Crystal & Symmetry & System & Method & Remark & net μ_spin per cell [μ_B] & Maximum spin magnetic moment on a single atom [μ_B] \\
\hline
W₄S₅Se₃ & P3m1 & vanadium substituting for W (site 4 of 4), 1/12 substitution & PBE+D3(BJ) & doubtful & 0.221 & 0.111 \\